Formula; Symmetry; Method; Remark; Result; experiment
zinc-blende cadmium(II) sulfide; -; GW (G0W0@PBE); -; calculated band gap 1.93 eV; band gap 2.5 eV (cubic, direct)
delta-WN; P-6m2; PET-OMAD-S (machine-learned potential); without LO-TO splitting; top optical phonon 470 cm⁻¹; -